Calculated properties

KLiY2Ge2S6 (P21/m)
functional: DFT (PBEsol)
net magnetization: 0.00 μ_B/atom

Ag14In7Ga6SbO28 (P-3)
functional: r²SCANh
net magnetization: 0.00 μ_B/atom

MgScZrN3 (P3112)
functional: r2SCAN meta-GGA
net magnetization: 0.00 μ_B/atom

Rb3MnRh2Hf4O14 (P-1)
functional: r2SCAN meta-GGA
remark: the magnetic order is undecided
net magnetization: 0.17 μ_B/atom

K4Hg2PoSe (I41/amd)
functional: r²SCAN+rVV10
net magnetization: 0.00 μ_B/atom

RbZnSb (P63/mmc)
functional: r²SCAN+rVV10
net magnetization: 0.00 μ_B/atom

Ac6TaO12 (R-3)
functional: r2SCAN meta-GGA
net magnetization: 0.05 μ_B/atom

La21As16Te8 (P-3m1)
functional: r²SCAN+rVV10
net magnetization: 0.00 μ_B/atom

RuTaO4 (C2/m)
functional: r2SCAN meta-GGA
remark: the magnetic order is undecided
net magnetization: 0.00 μ_B/atom

Ba2YRe2Co2Si4 (I-4m2)
functional: r2SCAN meta-GGA
net magnetization: 0.00 μ_B/atom

Hf2As4O13 (P21)
functional: r2SCAN meta-GGA
net magnetization: 0.00 μ_B/atom

Zn4Be3Si3O12 (P-43n)
functional: r2SCAN meta-GGA
net magnetization: 0.00 μ_B/atom

Hf3NbC4 (Pm-3m)
functional: r2SCAN meta-GGA
net magnetization: 0.00 μ_B/atom

Mg11Zn4CrS16 (I4/mmm)
functional: r2SCAN meta-GGA
remark: the magnetic order is undecided
net magnetization: 0.12 μ_B/atom

ThPt63 (Fm-3m)
functional: r2SCAN meta-GGA
remark: the magnetic order is undecided
net magnetization: 0.21 μ_B/atom

Th3HfO8 (Pm-3m)
functional: r²SCAN+rVV10
net magnetization: 0.00 μ_B/atom

LiTl5Sr9O12 (P31m)
functional: r²SCAN+rVV10
net magnetization: 0.00 μ_B/atom

Ag23SnTcSb7O32 (C2)
functional: r2SCAN meta-GGA
net magnetization: 0.00 μ_B/atom

Sc16HfSi15O56 (R-3m)
functional: r2SCAN meta-GGA
net magnetization: 0.00 μ_B/atom

BeSe (P42/mnm)
functional: HSE06 hybrid DFT
net magnetization: 0.00 μ_B/atom

NaYBi2MgI12 (P312)
functional: r2SCAN meta-GGA
net magnetization: 0.00 μ_B/atom

Li2MnSnO4 (P41)
functional: r²SCAN+U
net magnetization: 0.00 μ_B/atom

EuCu11SiO4(PO4)3 (Cm)
functional: r²SCANh
remark: the magnetic order is undecided
net magnetization: 0.22 μ_B/atom

Lu2Nb3N (P4/nmm)
functional: r2SCAN meta-GGA
net magnetization: 0.03 μ_B/atom

pyroxene-type BiGaO3
functional: r2SCAN meta-GGA
net magnetization: 0.00 μ_B/atom

GePH4Cl3 (R3m)
functional: r²SCAN+rVV10
net magnetization: 0.00 μ_B/atom

Mg7Zn3Ni5O15 (P1)
functional: HSE06 hybrid DFT
remark: the magnetic order is undecided
net magnetization: 0.00 μ_B/atom

Lu2MnSi4 (Amm2)
functional: r2SCAN meta-GGA
net magnetization: 0.00 μ_B/atom

Ca3Fe2Si3O12 (Ia-3d)
functional: r²SCAN+U+rVV10
net magnetization: 0.00 μ_B/atom

NbWC (P3m1)
functional: r2SCAN meta-GGA
net magnetization: 0.00 μ_B/atom

Ti6GaC3 (P21/m)
functional: r2SCAN meta-GGA
remark: the magnetic order is undecided
net magnetization: 0.04 μ_B/atom

Ag2GaBSe4 (I-4)
functional: HSE06 hybrid DFT
net magnetization: 0.00 μ_B/atom